Computed values

formula	symmetry	method	energy relative to the P6422 structure [meV/atom]
AlPO4	P21	r2SCAN	-2.54